N_O in monoclinic ZrO2 (charge 0, spin 1/2, on the O site with 3 Zr at a mean 2.09 Å, about C1 symmetry, nucleus: Zr with 6 O at 2.04 to 2.27 Å and 1 N at 2.20 Å, 2.2 Å from the atom with the most spin) was studied in r2SCAN on HSE06 geometries (remark: this charge is never the stable one; the isotropic part lacks core polarization; in a test radical the isotropic part was over 25% off the all-electron value), where its ⁹¹Zr anisotropic hyperfine coupling constant b (A∥ = a + 2b) equals 0.58 MHz.